DFT results

Compound  Space group  Case  Theory  Remark  Density of electronic states g(E) within roughly 0.4 eV on either side of the Fermi level [states/eV per atom]
Hf2Zr2S7Te  #6  Cl on the S site (site 3 of 7), 1 in 14  HSE06+D3(BJ)  -  0.234
In  P4132  -  DFT (PBEsol)  -  0.419
IrRh  R-3m  neutral Ir vacancy, 32-atom cell  HISS  -  0.694
AuIn3SnSb  Pmm2  -  r2SCAN meta-GGA  -  0.481
BaPt4In6  #187  -  HISS  -  0.264
Mg2In9Sn  #123  neutral In vacancy (site 4 of 4), 24-atom cell  r²SCAN+D3(BJ)-ATM  -  0.417
LaPt2SnP  #67  -  DFT (PBEsol)  doubtful: the average over energy may be far from the value at the Fermi level itself, and can even change the other way  0.479
Ti2Ge  I4/mcm  In substituting for Ge, 1 in 8  HISS  -  0.364